{"compound": "Sr2Sc2InGa", "space_group": "Imma", "method": "optPBE-vdW", "volume [Å³ per atom]": 31}